Calculated properties

- [RuF2(OH)3(H2O)]⁻ dissolved in water, octahedral, triplet: B3LYP-D4/C-PCM with no outer waters highest harmonic wavenumber 3802 cm-1
- [Cu(HO2)(H2O)4]+ in water, square pyramidal, doublet, ligand bound by 1 O, protonated at O; ligand, in any protonation state: peroxide: B3LYP-D4/C-PCM with no outer waters highest harmonic wavenumber 3836 cm-1
- [Ta(C2H6O7P2)(OH)3(H2O)] dissolved in water, octahedral, singlet, ligand bound by 2 phosphoryl O, protonated at alcohol O and phosphoryl O ×2; ligand, in any protonation state: 1-hydroxyethane-1,1-diphosphonate: B3LYP-D4/C-PCM with no outer waters highest harmonic wavenumber 3843 cm-1
- [Ga(C2H8N2)2(H2O)2]3+ cation in aqueous media, octahedral, singlet, ligand bound by 4 amine N; ligand, in any protonation state: ethylenediamine: B3LYP-D4/C-PCM with no outer waters highest harmonic wavenumber 3805 cm-1
- [Hg(NH3)6]²⁺ dissolved in water, octahedral, singlet: B3LYP-D4/C-PCM with no outer waters highest harmonic wavenumber 3586 cm-1
- [Cu(C3H4N2)(H2O)3]+ in water, roughly seesaw, singlet, ligand bound by 1 ring N, protonated at ring N; ligand, in any protonation state: pyrazole: B3LYP-D4/C-PCM with no outer waters highest harmonic wavenumber 3847 cm-1
- [AsCl3] dissolved in water, trigonal pyramidal, singlet: B3LYP-D4/C-PCM with no outer waters highest harmonic wavenumber 369 cm-1
- [Ga(H2NSO3)(H2O)5]²⁺ dissolved in water, octahedral, singlet, ligand bound by 1 sulfuryl O; ligand, in any protonation state: sulfamate: B3LYP-D4/C-PCM with no outer waters highest harmonic wavenumber 3786 cm-1
- [As(HO2)3(OH)3]⁻ dissolved in water, octahedral, singlet, ligand bound by 3 O, protonated at O ×3; ligand, in any protonation state: peroxide: B3LYP-D4/C-PCM with no outer waters highest harmonic wavenumber 3707 cm-1
- [MoO2(C4H5O6)(OH)(H2O)] dissolved in water, distorted octahedral, singlet, ligand bound by 1 alcohol OH and 1 carboxyl O, protonated at alcohol O, carboxyl O and coordinated alcohol O; ligand, in any protonation state: L-tartrate: B3LYP-D4/C-PCM with no outer waters highest harmonic wavenumber 3792 cm-1
- aqueous [MoO2Cl(OH)2]²⁻, trigonal bipyramidal, doublet: B3LYP-D4/C-PCM with no outer waters highest harmonic wavenumber 3773 cm-1
- aqueous [Fe(C6H4N3)(H2O)5]⁺, octahedral, quintet, ligand bound by 1 ring N; ligand, in any protonation state: benzotriazole: B3LYP-D4/C-PCM with no outer waters highest harmonic wavenumber 3832 cm-1